Computed values

HfO₂(101) (tetragonal zirconia structure)–Pt(001) interface / r2SCAN+rVV10 (remark: this method failed a lab check: a work of adhesion's change between two substrates) / separation work 1.40 J/m^2 / W_adh (upper limit 2 × metal surface energy) 1.40 J/m^2 / Young contact angle θY 116 deg
orthorhombic GeSe(100) on a cubic BP(110) substrate / r2SCAN+rVV10 with HSE06 band edges / valence band offset Ev(film) − Ev(substrate) -0.106 eV / conduction band offset Ec(film) − Ec(substrate) -0.724 eV
fcc Ag(110) deposited on monoclinic Ga₂O₃(100) / r2SCAN+rVV10 with HSE06 band edges (remark: this method failed a lab check: a barrier's change between two metals on one substrate) / n-type SBH 0.234 eV / p-type SBH 3.93 eV
Fm-3m Al(111) on P6/mmm BaAg5(11-21), fit 4 / r2SCAN+rVV10 / ideal work of separation (W_sep) 1.66 J/m^2 / minimum distance across the interface d_min 2.56 angstrom / work function of the film minus that of the substrate 0.797 eV
β-ThCl₄(101) on a tetragonal CuInSe₂(110) substrate / r2SCAN+rVV10 / ideal work of separation (W_sep) 0.403 J/m^2 / minimum distance across the interface d_min 2.69 angstrom / interfacial dipole 0.437 eV
monoclinic XeF₄(111̄) on a rhombohedral GeSb₂Te₄(0001) substrate / r2SCAN+rVV10 / ideal work of separation (W_sep) 0.208 J/m^2 / minimum distance across the interface d_min 3.04 angstrom / interfacial dipole 0.426 eV
cubic TiN(100) on an orthorhombic SrSnO₃(010) substrate / r2SCAN+rVV10 (remark: this method failed a lab check: work of separation) / ideal work of separation (W_sep) 2.37 J/m^2
interface between RhSb and amorphous HfO₂ / r2SCAN with HSE06 band edges (remark: a learned potential made the glass; doubtful) / p-type SBH 3.11 eV